DFT results

crystal	symmetry	system	theory	computed E_gap [eV]	lab value
lithium iodide (LiI)	#225	-	PBE0@PBE	6.03	band gap = 5.9 eV
B2AsSb	#115	-2.25% biaxial strain parallel to (001)	DFT-PBE	0.55	-
orthorhombic PtSi	Pnma	-	DFT-PBE	0.00	band gap = 0 eV (B31, a metal, no gap)
BN	#42	+3% biaxial strain parallel to (010)	HSE06@PBE	4.44	unstrained BN (h-BN, P63/mmc): band gap = 6.1 eV